With LDA, we obtain for B7P2As3Sb2 in R3m, rhombohedral an electron effective mass of 0.32 m_e.
Calculations on SrZrAs2O8 in C2/m, monoclinic with PBEsol yield an electron effective mass of 0.90 m_e.
Calculations on ZnBr3 in C2, monoclinic with WC (remark: doubtful) yield an electron effective mass of 1.47 m_e.
With HSE06, we obtain for KHI2 in R-3m, rhombohedral an electron effective mass of 0.42 m_e.
Calculations on ZrSiC2 in P3m1, trigonal with HSE06 (remark: doubtful) yield an electron effective mass of 0.25 m_e.
Calculations on MgGa2HfO6 in R3, rhombohedral with AM05 yield an electron effective mass of 0.37 m_e.
With PBEsol, we obtain for Na4HClBr2 in P2/m, monoclinic an electron effective mass of 0.57 m_e.
Calculations on Al4PAsSb2 in Cm, monoclinic with TM (remark: doubtful) yield an electron effective mass of 0.33 m_e.